Computed values

crystal; symmetry; case; theory; result; observed
strontium hafnium oxide (SrHfO₃); P4mm, tetragonal; -; HSE06 with spin-orbit coupling; "energy gap Eg from the HSE06 hybrid functional with spin–orbit interaction 5.32 eV; HSE06 spin splitting at the valence band maximum 0.000 meV; HSE06 Rashba coefficient αR at the VBM 0.00 eV Å; conduction-band split-off energy (HSE06) 0.235 eV; spin splitting at the bottom of the conduction band with the HSE06 hybrid functional 6 meV; αR (CBM, HSE06) 0.21 eV Å"; SrHfO3 (cubic perovskite, Pm-3m): band gap = 6.1 eV
Hf₆InSb (hafnium indium antimonide); Pm3̄, cubic; (211) face; r²SCAN; work function 3.73 eV; -